[DFT-r2SCAN] Pt2NiAl (space group Cmmm): shear modulus G = 91.9 GPa, Young's modulus of elasticity = 242 GPa, Poisson coefficient = 0.32, density ρ = 14.5 g cm⁻³, K = 221 GPa, A^U = 0.76